{"compound": "HfZrO4", "space_group": "Pc", "system": "Al on Zr's site next to C on O's site, polar orthorhombic phase, Hf and Zr in alternate (001) planes, charge 0, spin 1/2, on the O site with 1 Hf and 2 Zr at a mean 2.11 Å, about C1 symmetry, nucleus: Hf with 7 O at 2.09 to 2.24 Å, 3.11 Å from the atom with the most spin", "method": "PBEsol on HSE06 geometries", "remark": "the isotropic part lacks core polarization", "Hf-177 isotropic HFCC [MHz]": 25.5, "¹⁷⁷Hf dipolar HFC A_dip (A∥ = A_iso + 2A_dip) [MHz]": 1.52}
{"compound": "ferroelectric orthorhombic hafnium oxide", "system": "N_{O}-Ti_{Hf} complex, charge 0, spin 1/2, on the O site with 3 Hf at a mean 2.10 Å, about C1 symmetry, nucleus: Hf with 6 O at 2.03 to 2.24 Å and 1 N at 2.26 Å, 2.26 Å from the atom with the most spin", "method": "DD-PBE0 on HSE06 geometries", "remark": "hardly checked against measurements for such a metal; this charge is never the stable one; the electron may be partly the host's own; the isotropic part lacks core polarization", "Hf-177 isotropic HFCC [MHz]": -15.8, "¹⁷⁷Hf dipolar HFC A_dip (A∥ = A_iso + 2A_dip) [MHz]": -0.34}